Q: What does r²SCAN+rVV10 give for Hg2S2O7 (space group C2/c)?
A: The ρ_calc is 5.86 g/cm3, the signed distance to the hull of all other phases (positive above) is 20 meV atom⁻¹ and the cohesive energy (E_coh) is 3.63 eV/atom.

Task: estimate the r²SCAN+rVV10 result for ScIn2P3S12 (space group C2) (NSP calculation).
Answer: ρ_calc 2.92 g/cm3 and cohesive energy (E_coh) 3.81 eV/atom

Task: estimate the r2SCAN meta-GGA result for BaTiO3 (space group R3m).
Answer: ρ_calc 2.88 g/cm3, signed distance to the hull of all other phases (positive above) 701 meV atom⁻¹ and cohesive energy (E_coh) 5.76 eV/atom
Measurements on BaTiO3 (phase not stated) find a density of 6.017 g/cm³ (annealed commercial powder, X-ray diffraction).

Q: What does r²SCAN+rVV10 give for Cu2Nb8O21 (space group C2/m)?
A: The ρ_calc is 5.91 g/cm3, the signed distance to the hull of all other phases (positive above) is 1 meV atom⁻¹ and the cohesive energy (E_coh) is 6.64 eV/atom.